Computed values

An O atom (of a hydroxyl; neighbours Zn at 1.96 Å (which has 4 O), In at 2.13 Å (5 O); H at 0.966 Å; 0.97 Å from the defect) at interstitial H (charge +1; as a hydroxyl; nearest metals Zn at 2.5 Å, In at 2.7 Å, Ga at 3.2 Å, Ga at 3.4 Å and Zn at 3.5 Å) in amorphous InGaZnO4 of low density (5.24 g/cm³) was studied in HSE06 on r2SCAN geometries (remark: such values missed their lab check; a learned potential made the glass), where its ¹⁷O NMR quadrupolar coupling parameter C_Q equals -6.46 MHz and its η (EFG) equals 0.67.